First-principles data

According to r2SCAN meta-GGA, Cu substituting for Al at the Σ9 (221)[1-10] symmetric tilt grain boundary in CsCl-type NiAl (substituting on the most open Al site, one solute atom per 0.74 nm²) (remark: not checked against measurements) has an energy of the segregated solute minus that of the solute on a substitutional site in bulk NiAl of 0.22 eV.